Computed values

When the gas-phase dissociative electron attachment e⁻ + GaCl2(iPr-amd) → GaCl2 + iPr-amd⁻ (iPr-amd: N,N'-diisopropylacetamidinato) is calculated with r²SCAN-D4//ωB97X-D3(BJ) (remark: not checked against measurements), the thermochemical threshold energy at 0 K is 2.27 eV.
When a Br atom (bonded to Ga; accepting 2 H bonds from O; one of 3 alike) of intact adsorbed GaBr3 on hydroxyl-covered (0001) face of alpha-Al$_{2}$O$_{3}$ bearing 15.3 bridged OH groups per square nanometre (coverage 0.73 per nm²) is calculated with HSE06 ΔSCF on r²SCAN+rVV10 geometries (remark: not checked against measurements), the core-level Br 3d5/2 binding-energy shift (relative to Br bonded to Ga in gaseous GaBr3) is -2.45 eV.